Within vdW-DF, Nb3GeC (Cmcm) (remark: doubtful: it includes the strain energy of another functional's geometry) is found to have a formation energy of -0.51 eV/atom.

Within HISS, the (010) surface of Zr3Ti2TaN6 (C2/m) (14.0 Å film) is found to have a density of states within about 0.2 eV of the Fermi level of 0.312 states/eV per atom.

Within r2SCAN, a (101)-oriented surface of Al8Si (I4/mmm) (slab thickness = 7.2 Å) is found to have a mean distance to the nearest neighbour of 2.700 Å, a distance between the film's outermost nuclei of 5.925 Å and a shortest distance between two atoms of 2.684 Å.

Neutral antisite germanium on the silicon sublattice (3-fold site) in Si8C7Ge (F-43m) (supercell of 64 atoms) was studied in LC-ωPBE (remark: doubtful), where its calculated widest gap near the Fermi level equals 4.432 eV and its calculated gap between filled and empty levels equals 4.432 eV.